First-principles data

La2Mn2Si2N in P42/nmc by r²SCAN => crystal density 5.37 g/cc, cohesive energy (E_coh) 4.74 eV/atom, DOS(E_F) 0.761 per eV per atom
SbCl2F3 in Cm by r2SCAN+D4 => crystal density 3.24 g/cc, energy relative to competing phases 17 meV atom⁻¹
Li3LaAs2 in P-3m1 by r2SCAN+rVV10 => crystal density 4.49 g/cc, energy relative to competing phases -22 meV atom⁻¹, cohesive energy (E_coh) 3.71 eV/atom
Li2Fe3Te2O12 in P1 by r2SCAN+U => crystal density 5.04 g/cc, energy relative to competing phases 73 meV atom⁻¹
NaLiMgO2 in P3m1 by r²SCAN => crystal density 2.64 g/cc, energy relative to competing phases 37 meV atom⁻¹, cohesive energy (E_coh) 4.16 eV/atom
RbPbF3 in R-3 by r²SCAN => crystal density 5.50 g/cc, cohesive energy (E_coh) 3.94 eV/atom
GdFeNi4Si3 in P4/mmm by r²SCAN => crystal density 7.40 g/cc, cohesive energy (E_coh) 5.21 eV/atom, DOS(E_F) 0.42 per eV per atom
Cs4SnO4 in C2/c by GGA-PBE => crystal density 4.80 g/cc, energy relative to competing phases -86 meV atom⁻¹, cohesive energy (E_coh) 3.50 eV/atom
Na2NiSnO4 in P2/m by r²SCAN => crystal density 5.33 g/cc, energy relative to competing phases 12 meV atom⁻¹, cohesive energy (E_coh) 4.40 eV/atom
LiNb(AsO4)2 in C2/m by r2SCAN+rVV10 => crystal density 4.21 g/cc, cohesive energy (E_coh) 5.02 eV/atom
Fe2RhPd in I4/mmm by r²SCAN => crystal density 9.78 g/cc, energy relative to competing phases 59 meV atom⁻¹, cohesive energy (E_coh) 4.85 eV/atom, DOS(E_F) 0.77 per eV per atom
SrCoO2 in I-42d by r2SCAN+U => crystal density 5.26 g/cc
NbSBr in I-4m2 by r2SCAN+rVV10 => crystal density 5.06 g/cc, energy relative to competing phases 29 meV atom⁻¹, cohesive energy (E_coh) 5.02 eV/atom
Eu3NbO6 in P21/c by r²SCAN => crystal density 7.49 g/cc, cohesive energy (E_coh) 6.25 eV/atom
Ca2N2(CN2) in C2/m by r²SCAN => crystal density 2.56 g/cc, energy relative to competing phases 16 meV atom⁻¹, cohesive energy (E_coh) 5.26 eV/atom, DOS(E_F) 0.18 per eV per atom
BaMnO2 in P3121 by r²SCAN => crystal density 5.51 g/cc, energy relative to competing phases -15 meV atom⁻¹, cohesive energy (E_coh) 5.16 eV/atom
Na2FeScO4 in R-3m by r2SCAN+U => crystal density 3.93 g/cc, energy relative to competing phases 10 meV atom⁻¹
K2CaY2Se5 in P2/m by r2SCAN+rVV10 => crystal density 4.09 g/cc, cohesive energy (E_coh) 4.72 eV/atom
TiMn3P2 in Pmn21 by r²SCAN => crystal density 5.97 g/cc, cohesive energy (E_coh) 4.32 eV/atom, DOS(E_F) 0.489 per eV per atom
Na2CdO2 in C2/c by r²SCAN => crystal density 4.23 g/cc, energy relative to competing phases -2 meV atom⁻¹, cohesive energy (E_coh) 3.13 eV/atom
ZrOs2Si2 in I4/mmm by r²SCAN => crystal density 11.13 g/cc, energy relative to competing phases 39 meV atom⁻¹, cohesive energy (E_coh) 6.91 eV/atom, DOS(E_F) 0.36 per eV per atom
CuS2Br6 in P-1 by r2SCAN+rVV10 => crystal density 4.12 g/cc, energy relative to competing phases 38 meV atom⁻¹, cohesive energy (E_coh) 2.26 eV/atom
Tl2ReI6 in Fm-3m by r2SCAN+rVV10 => crystal density 6.70 g/cc, energy relative to competing phases 13 meV atom⁻¹, cohesive energy (E_coh) 2.73 eV/atom
VMn2Rh in Fm-3m by GGA-PBE => crystal density 8.16 g/cc, cohesive energy (E_coh) 4.88 eV/atom, DOS(E_F) 0.44 per eV per atom